DFT results

Within r²SCAN, InAlN2 (indium aluminum nitride) [I-42d] is found to have a √⟨u²⟩ per Cartesian component for In at 0 K of 0.033 Å, a √⟨u²⟩ per Cartesian component for Al at 0 K of 0.042 Å and a √⟨u²⟩ per Cartesian component for N at 0 K of 0.050 Å.